Calculated properties

A neutral Al interstitial in Ga6Al2NP7 (Cm) (48-atom cell) was studied in hybrid DFT (HSE06), where its computed width of the largest electronic gap close to E_F equals 0.265 eV, its computed occupied-unoccupied gap equals 0.000 eV, its net spin magnetic moment per cell equals 1 μB and its highest spin moment of any atom equals 0.066 μB.
Neutral antisite Rh on the Ga sublattice (RhGa) (next to 4 Fe and 8 Rh) in FeRh₄AuGa₂ (P4/mmm) (32 atoms/cell) was studied in DFT (r2SCAN) (remark: doubtful: it relaxed to a cell whose proportions differ from the given one's by over 8%), where its density of states within about 0.4 eV of the Fermi energy equals 0.598 states/eV per atom, its spin polarisation near the Fermi level equals -23.09 %, its net spin magnetic moment per cell equals 21.07 μB and its highest spin moment of any atom equals 3.469 μB.
Within rev-vdW-DF2, a sheet of SrGe2I6 (C2/m) (2 layers) is found to have a CBM depth below vacuum of 3.95 eV.
the YZrZn₂(110) surface (P4/mmm) (t_film = 4.8 Å) was studied in DFT-PBEsol, where its surface energy per unit area equals 1.51 J m-2.
Within HISS, Cd on the Ga site (CdGa) in In₅GaTeSe₅ (P3m1) (1 out of 4) is found to have a computed width of the largest electronic gap close to E_F of 0.869 eV, a computed occupied-unoccupied gap of 0.076 eV, a net spin magnetic moment per cell of 1 μB and a highest spin moment of any atom of 0.118 μB.
Cr4Sn (I4/m) was studied in hybrid DFT (HSE06), where its computed VBM–CBM gap equals 0.00 eV.
the ordered ScSe₀.₈S₀.₂(100) surface (I4/m) (t_film = 8.5 Å) was studied in DFT-PBEsol, where its density of states within about 0.2 eV of the Fermi energy equals 0.645 states/eV per atom.
The (110) surface of Ba4P2O (Cmce) (9.7 Å film) was studied in vdW-DF-C09, where its CBM depth below vacuum equals 0.46 eV.
Within hybrid DFT (HSE06), Li on the Au site (LiAu) (site 1 of 4) in Au₄CuInSn₆ (R3) (1 out of 8) is found to have a substitution energy of -0.15 eV.
Within r²SCAN+rVV10, Cl on the O site (ClO) (3-fold site) in ordered In₀.₅Ga₀.₅MnO₃ (R3) (1 out of 24) is found to have a net spin magnetic moment per cell of 33 μB and a highest spin moment of any atom of 4.188 μB.
Br on the S site (BrS) (site 4 of 8) in ordered W₀.₂Mo₀.₈S₁.₆Se₀.₄ (Cm) (1 out of 24) was studied in SCAN+rVV10, where its net spin magnetic moment per cell equals 1.003 μB and its highest spin moment of any atom equals 0.408 μB.
the ScAgF₄(010) surface (P2₁/c) (t_film = 10.3 Å) was studied in DFT-PBEsol, where its CBM depth below vacuum equals 4.21 eV.
Within DFT-PBEsol, Ti₇Ni₃ (P6₃mc) is found to have a bulk elastic modulus of 139 GPa.
Cd₃In₂O₆ (R3m) was studied in DFT (r2SCAN), where its a-axis lattice constant equals 3.554 angstrom and its cell length c equals 45.15 angstrom.
Ba₂CaZn₁₁ (Immm) was studied in DFT (r2SCAN), where its Γ-point frequency of the computational cell's topmost phonon branch equals 212.4 1/cm, its Poisson's ratio (Hill) equals 0.297, its polycrystalline longitudinal elastic wave velocity v_l equals 3.549 km/s, its polycrystalline shear wave velocity equals 1.906 km/s and its elastic Debye temperature θ_D equals 226.6 K.
Within DFT (r2SCAN), a neutral native Ga interstitial (Gaᵢ) in Ga₃P₂As (P3m1) (48 atoms/cell) is found to have a computed width of the largest electronic gap close to E_F of 1.044 eV and a computed occupied-unoccupied gap of 0.000 eV.
Sc substituting for Ca in orthorhombic CaTiO3 (Pnma) (1 in 8) was studied in DFT-PBEsol (remark: doubtful), where its net spin magnetic moment per cell equals 0.153 μB and its highest spin moment of any atom equals 0.017 μB.
Within hybrid DFT (HSE06), a neutral Ag vacancy (site 3 of 3) in PtAg5 (P4/mmm) (24-atom cell, Pt-rich) (remark: doubtful: it includes the strain energy of another functional's geometry) is found to have a defect formation enthalpy ΔH_f of 1.03 eV.
A neutral Y monovacancy (VY) in YRh₄CuGa₂ (P4/mmm) (vs. pure elements, 32 atoms/cell) was studied in hybrid DFT (HSE06) (remark: doubtful: it includes the strain energy of another functional's geometry), where its defect formation enthalpy ΔH_f equals 4.40 eV.
A neutral Cu interstitial in RbIrPoO6 (P312) (27-atom cell, from the pure elements) was studied in DFT (r2SCAN) (remark: doubtful), where its defect formation enthalpy ΔH_f equals 1.51 eV.
Within PET-OMAD-S (machine-learned potential), a neutral Sn vacancy in ScSnO2 (R-3m) (28-atom cell, from the pure elements) is found to have a defect formation enthalpy ΔH_f of 1.08 eV.
Within hybrid DFT (HSE06), the (11-20) surface of CrMo3C2N2 (P3m1) (4.2 Å film) is found to have a work function Φ of 4.19 eV.
ErHCl (R3̄m) was studied in r²SCAN+D3(BJ), where its net magnetization equals 0.94 μ_B/atom.
Within hybrid DFT (HSE06), the (100) surface plane of gersdorffite-Pca21 (NiAsS) (t_film = 5.6 Å) is found to have an ionization potential (IP) of 5.38 eV.